At the PBEsol level, V2O5 in C2/c (on the lattice of Nb2O5) shows a mean NN distance of 1.699 Å and an average V-site bond length (6 nearest neighbors) of 2.000 Å.
At the GW (G₀W₀@PBE) level, CdI2-type HfS₂ (-1.5% (0001) biaxial strain, out-of-plane dimension fixed) shows a calculated lowest direct bandgap of 2.660 eV.